{"formula": "SnPb3Se4", "sg": "No. 221", "xc": "WC", "remark": "doubtful: it includes the strain energy of another functional's geometry", "energy of mixing from PbSe and SnSe in the Fm-3m structure [meV/atom]": 5.396}
{"formula": "Sn3PbSe4", "sg": "No. 221", "xc": "PBE0", "remark": "doubtful: it includes the strain energy of another functional's geometry", "energy of mixing from PbSe and SnSe in the Fm-3m structure [meV/atom]": 20.74}